Computed values

## Zr3SnO8 [Immm]
HSE06 hybrid DFT results
remark: doubtful: it includes the strain energy of another functional's geometry
energy of mixing from SnO2 and ZrO2 in the P42/mnm structure: 18.58 meV/atom